Computed values

Ba2MgS2Cl2 (space group I4/mmm, #139) / TPSSh / calculated energy gap 3.33 eV
Li2PdSb (space group F-43m, #216) / rev-vdW-DF2 / calculated energy gap 0.00 eV
NaLiSnO3 (space group C2, #5) / HISS / calculated energy gap 4.85 eV
Sr2PtAuN (space group P4/mmm, #123) / DFT (r2SCAN) / calculated energy gap 0.00 eV